DFT results

Calculations on Co(tmeda)Cl2 adsorbed on Co/Si-terminated CoSi(100) (tmeda: tetramethylethylenediamine) with rev-vdW-DF2 yield an internal Co-N bond length of the adsorbate of 2.27 Å and a longest Co-Cl bond length in the adsorbate of 2.44 Å.